Computed values

Calculations on an O atom (neighbours Ga at 2.11 Å (which has 5 O), Ga at 2.13 Å (5 O), Ga at 2.24 Å (6 O); H at 0.979 Å; 0.98 Å from the defect) at interstitial H (charge 0; as a hydroxyl; nearest metals Ga at 2.2 Å, Ga at 2.6 Å, Ga at 2.7 Å, Ga at 2.7 Å and Ga at 2.7 Å) in a-Ga2O3 with DFT-r2SCAN (remark: not checked against measurements; a learned potential made the glass; this form is never the stable one in HSE06) yield a ¹⁷O isotropic hyperfine coupling constant of -38.4 MHz, a smallest-magnitude ¹⁷O A-tensor principal component of -27.3 MHz, an intermediate-magnitude principal value of the ¹⁷O hyperfine tensor of -27.6 MHz and a principal ¹⁷O hyperfine coupling constant of largest magnitude of -60.3 MHz. With RPBE ΔSCF on r2SCAN+rVV10 geometries, we obtain for an N atom (bonded to 2 C and Sn; one of 2 alike) of intact adsorbed Sn(NMe2)4 on (2×2) phase of fcc-site O on Ir(111) at 1/4 ML coverage (surface coverage 0.98 nm⁻²) (remark: not checked against measurements; partly dissociated, with a bond stretched by over 18%) a Fermi-referenced nitrogen 1s binding energy plus the adsorbate-free surface's work function, minus the 1s binding energy of nitrogen bonded to 2 C and Sn in gaseous Sn(NMe2)4 of -0.52 eV. With transition-state theory on rev-vdW-DF2//r2SCAN+rVV10, we obtain for the reaction Hf(NEtMe)4 → Hf(NEtMe)3* + NEtMe* (Hf(NEtMe)4 = tetrakis(ethylmethylamido)hafnium) at a full inhibitor layer of 3-hexyne (bound by hexyne → C6H9* + ½ H2; 3.2 per nm²), less one molecule per cell, on clean (0001) surface of ruthenium (1.57 nm² slab cell, gas phase at 10 Pa) (remark: not checked against measurements; a structure isn't fully relaxed; from a constrained structure, not a true saddle; the final products' energy is unknown; with estimated vibrations) a log10 of the net turnover frequency in s⁻¹ at 150 °C, neglecting competing reactions of -28.8, a log10 of the net turnover frequency in s⁻¹ at 250 °C, neglecting competing reactions of -24.7 and a log10 of the net turnover frequency in s⁻¹ at 350 °C, neglecting competing reactions of -21.8. Calculations on *CH3C(CH)O → *CH3C(C)O + *H on RuAl(100) (Al-terminated) with rev-vdW-DF2 (remark: not checked against measurements) yield an energy of reaction with all species adsorbed separately of 0.32 eV. With PBE0-D3(BJ)//ωB97X-D3(BJ), we obtain for the gas-phase dissociation PMe2(SMe) → PMe(SMe) + CH3 (remark: not checked against measurements) a ΔE_diss(0 K) of 2.80 eV. Calculations on the band of the twist of CH2 bonded to C and Si (mixed with the rock of CH3 bonded to C; the higher in wavenumber of 2 such; one mode per cell) at the reacting site after the step Si-H* + Si(nPr)Cl3 → Si-Si(nPr)Cl2* + HCl on Si(100)-(2×1) with the dangling bond of each dimer atom saturated by H (1.2 nm² supercell) with DFT-PBEsol (remark: not checked against measurements; the product may have lower forms; rough, from few k-points) yield an IR intensity per cell summed over both in-plane directions of 7.5 km/mol. Calculations on wurtzite MgSe, 180° domain wall, (11-20) wall plane (a-plane (armchair) inversion domain boundary, -3% basal-plane biaxial strain) with LDA on r2SCAN+rVV10 geometries (remark: not checked against measurements) yield a domain wall formation energy per unit area of 123.7 mJ/m² and a barrier to domain-wall propagation by one step, whole wall moving together of 127.5 mJ/m². With r2SCAN+rVV10, we obtain for Ga-doped wurtzite Al0.75Sc0.25N with Ga on 8.33% of cation sites ((0001) growth plane, +1% biaxial strain, disorder represented by a single quasi-random Al32Sc12Ga4N48 supercell) a mean net Bader charge of Al of 2.49 e, a mean net Bader charge of Ga of 1.64 e, a mean net Bader charge of Sc of 1.89 e and a mean net Bader charge of N of -2.27 e. Calculations on the reaction O-H* + Ru(EtCp)2 → O-Ru(EtCp)* + EtCpH (Ru(EtCp)2 = bis(ethylcyclopentadienyl)ruthenium) on β-Si3N4(0001) with 6.0 OH and 6.0 NH per nm² (1.50 nm² cell) with r2SCAN+rVV10 (remark: not checked against measurements; the slab has a lower form) yield an energy change of reaction from isolated reactants to adsorbed products of 0.62 eV, an overall reaction energy, separated reactants to separated products of 2.06 eV, an E(separated products) − E(separated reactants), with the surface annealed of 1.89 eV and a by-product desorption energy of 1.43 eV. Calculations on an O atom (bonded to 2 In and 2 Zn; 2.96 Å from the defect) at interstitial H (charge +1; as a hydroxyl; nearest metals Zn at 2.4 Å, In at 2.6 Å, In at 2.7 Å, In at 2.8 Å and In at 2.8 Å) in amorphous phase of InGaZnO4 (3 K/ps quench) with DFT-r2SCAN (remark: not checked against measurements; a learned potential made the glass; without the cell's charged background, about 0.2 eV higher per unit of positive charge; with the core hole its sign may differ) yield an O 1s BE shift (initial state only) vs. mean O BE of the defect-free film of -0.47 eV and an initial-state contribution to the O 1s binding energy shift, referenced to the same atom with no defect present of 0.11 eV. With scalar-relativistic PBE0, we obtain for an isolated He⁰–Lu⁰ atom pair (collision: head-on, energy: CM frame, electronic state: lowest found) (remark: not checked against measurements) a turning-point distance for a collision energy of 1000 eV of 0.2939 angstrom and a turning-point distance for a collision energy of 3000 eV of 0.1811 angstrom. With r2SCAN+rVV10, we obtain for the reaction C3H8(g) → CH(CH3)2* + H* (dissociative adsorption; CH(CH3)2 goes to the Si atom and H to the C atom) at two bonded surface atoms (bare Si and bare C) on otherwise H-saturated 4H-SiC(11-20) (surface cell area 1.07 nm²) (remark: this method missed its lab check on barriers; a lower path may exist) an activation energy with respect to the adsorbed reactant of 1.35 eV, an apparent barrier referenced to separated reactants of 0.92 eV, a ΔE‡_rev of 3.31 eV and an overall reaction barrier, maximum energy rise from any state to a subsequent state of 1.35 eV. Calculations on the reaction O-H* + (O)2Hf(NEtMe)2* → (O)3Hf(NEtMe)* + HNEtMe (later ligand exchange; following O-H* + Hf(NEtMe)4 → O-Hf(NEtMe)3* + HNEtMe and then O-H* + O-Hf(NEtMe)3* → (O)2Hf(NEtMe)2* + HNEtMe; the grafted Hf is bonded to two O and one OH of the surface) on hydroxylated α-Al2O3(0001), with 15.3 bridging OH per nm² (1.37 nm² cell) with r2SCAN+rVV10 yield a zero-point correction to the activation barrier of -0.08 eV and a zero-point vibrational contribution to the energy of reaction to the separated products of 0.02 eV. With rev-vdW-DF2, we obtain for C on Sn's site in free-standing monolayer 1T-SnS2 (remark: such values missed their lab check) a transition level (0/2+) above E_v of 0.28 eV, a transition level (0/2+) below E_c of 1.20 eV and a (+2/0) transition level referenced to vacuum of -6.66 eV. With HSE06 on r2SCAN geometries, we obtain for 4H-SiC (space group P6₃mc) in which Al replaces 6.25% of the Si atoms (3.0×10²¹ cm⁻³) (ordered neutral h-site dopants, 4 C neighbors, undoped-host lattice (r2SCAN), site sym. 3m, w/o SOC) (remark: not checked against measurements; another form is close in energy, and other methods may prefer it; the Fermi level is uncertain) a VBM position above E_F of 0.318 eV and an E_C − E_F of 3.236 eV. With transition-state theory on optB88-vdW//r2SCAN+rVV10, we obtain for dichlorobis(cyclopentadienyl)hafnium adsorbed on O-terminated TiN(111) with 1 ML O on the sites of the next N layer and H on 1/3 of the O atoms (0.93 nm² surface unit cell) (remark: not checked against measurements) a k_B T² d ln k_des/dT for molecular desorption at 250 °C of 1.07 eV, a log10 of the rate coefficient for molecular desorption in s⁻¹ at 150 °C of 5.2, a log10 of the rate coefficient for molecular desorption in s⁻¹ at 250 °C of 7.7, a log10 of the rate coefficient for molecular desorption in s⁻¹ at 350 °C of 9.3 and a log10 of the rate coefficient for molecular desorption in s⁻¹ at 450 °C of 10.5.